Calculated properties

| crystal | symmetry | theory | result |
|---|---|---|---|
| hexagonal ZrCoGa | P-62m, #189 | r2SCAN | rms thermal displacement of Zr atoms parallel to c at 298 K 0.064 Å; Zr RMS displacement ⊥ c at 298 K 0.072 Å; rms thermal displacement of Co atoms parallel to c at 298 K 0.078 Å; Co RMS displacement ⊥ c at 298 K 0.069 Å; rms thermal displacement of Ga atoms parallel to c at 298 K 0.082 Å; Ga RMS displacement ⊥ c at 298 K 0.072 Å |
| rhombohedral Ba2Hf7O16 | R-3, #148 | r2SCAN | rms thermal displacement of Ba atoms parallel to c at 298 K 0.064 Å; Ba RMS displacement ⊥ c at 298 K 0.069 Å; rms thermal displacement of Hf atoms parallel to c at 298 K 0.052 Å; Hf RMS displacement ⊥ c at 298 K 0.058 Å; rms thermal displacement of O atoms parallel to c at 298 K 0.070 Å; O RMS displacement ⊥ c at 298 K 0.074 Å |
| monoclinic NH4Gd(C2O4)2·H2O | P2/c, #13 | r2SCAN+rVV10 | root-mean-square displacement of nitrogen atoms along a at 298 K 0.163 Å; rms displacement of N along the b axis at 298 K 0.136 Å; rms thermal displacement of N atoms parallel to c at 298 K 0.186 Å; root-mean-square displacement of hydrogen atoms along a at 298 K 0.221 Å; rms displacement of H along the b axis at 298 K 0.184 Å; rms thermal displacement of H atoms parallel to c at 298 K 0.236 Å |
| orthorhombic BaCaV2O7 | Pnma, #62 | r2SCAN | root-mean-square displacement of barium atoms along a at 298 K 0.091 Å; rms displacement of Ba along the b axis at 298 K 0.142 Å; rms thermal displacement of Ba atoms parallel to c at 298 K 0.111 Å; root-mean-square displacement of calcium atoms along a at 298 K 0.109 Å; rms displacement of Ca along the b axis at 298 K 0.087 Å; rms thermal displacement of Ca atoms parallel to c at 298 K 0.130 Å |
| monoclinic NiCrO(PO4) | C2/c, #15 | r2SCAN+U | root-mean-square displacement of nickel atoms along a at 298 K 0.062 Å; rms displacement of Ni along the b axis at 298 K 0.062 Å; rms thermal displacement of Ni atoms parallel to c at 298 K 0.069 Å; root-mean-square displacement of chromium atoms along a at 298 K 0.053 Å; rms displacement of Cr along the b axis at 298 K 0.054 Å; rms thermal displacement of Cr atoms parallel to c at 298 K 0.057 Å |
| monoclinic BaCu2(AsO4)2 | P2_1/c, #14 | r2SCAN | root-mean-square displacement of barium atoms along a at 298 K 0.103 Å; rms displacement of Ba along the b axis at 298 K 0.123 Å; rms thermal displacement of Ba atoms parallel to c at 298 K 0.091 Å; root-mean-square displacement of copper atoms along a at 298 K 0.109 Å; rms displacement of Cu along the b axis at 298 K 0.110 Å; rms thermal displacement of Cu atoms parallel to c at 298 K 0.080 Å |
| alpha-NiMoO4 | C2/m | r2SCAN+U | root-mean-square displacement of nickel atoms along a at 298 K 0.069 Å; rms displacement of Ni along the b axis at 298 K 0.071 Å; rms thermal displacement of Ni atoms parallel to c at 298 K 0.066 Å; root-mean-square displacement of molybdenum atoms along a at 298 K 0.063 Å; rms displacement of Mo along the b axis at 298 K 0.064 Å; rms thermal displacement of Mo atoms parallel to c at 298 K 0.059 Å |
| rhombohedral CH3NH3F | R3m, #160 | r2SCAN+rVV10 | rms thermal displacement of C atoms parallel to c at 298 K 0.186 Å; C RMS displacement ⊥ c at 298 K 0.224 Å; rms thermal displacement of H atoms parallel to c at 298 K 0.235 Å; H RMS displacement ⊥ c at 298 K 0.258 Å; rms thermal displacement of N atoms parallel to c at 298 K 0.186 Å; N RMS displacement ⊥ c at 298 K 0.160 Å |